When Au7Zn (Fm-3m) is calculated with r2SCAN (remark: metallic, and in good metals electrons carry most of the heat), the electronic thermal conductivity from the Wiedemann–Franz law at 300 K is 56 W/m-K, the ratio of bulk modulus to shear modulus is 9.58, the v$_{l}$ is 3.12 km s⁻¹, the transverse sound velocity is 0.94 km s⁻¹, the average sound velocity is 1.07 km s⁻¹, the Debye temp. is 124 K and the lower limit of lattice thermal conductivity is 0.42 W/m-K.
We ran r2SCAN+rVV10 on Ni$_{2}$TaTe$_{2}$ (Pnma, no. 62) and found that its Ni 3d partial density of states at the Fermi level per eV per Ni atom is 0.51, its Ta 5d partial density of states at the Fermi level per eV per Ta atom is 0.59, its Te 5s partial density of states at the Fermi level per eV per Te atom is 0.007 and its Te 5p partial density of states at the Fermi level per eV per Te atom is 0.29.
When SrCr5Se8 (Cm) is calculated with r2SCAN (remark: metallic, and in good metals electrons carry most of the heat), the ratio of bulk modulus to shear modulus is 1.90, the v$_{l}$ is 4.20 km s⁻¹, the transverse sound velocity is 2.34 km s⁻¹, the average sound velocity is 2.60 km s⁻¹, the Debye temp. is 278 K and the lower limit of lattice thermal conductivity is 0.63 W/m-K.
When V$_{2}$OF$_{5}$ (P1, no. 1) is calculated with r2SCAN+U, the absolute difference between majority- and minority-spin VBM energies is 2.84 eV and the absolute difference between majority- and minority-spin CBM energies is 1.06 eV.